HSE06 run on NbScCa2O6 in No. 14 finished: calculated bandgap energy = 4.91 eV
HSE06 run on PbS in No. 62 finished: calculated bandgap energy = 1.69 eV [experiment: PbS (Fm-3m): band gap = 0.41 eV (direct)]
HSE06 with spin-orbit coupling run on Bi2SrLi2 in No. 129 finished: calculated bandgap energy = 0.00 eV
HSE06 run on Cu2BeGeS4 in I-4 finished: calculated bandgap energy = 2.18 eV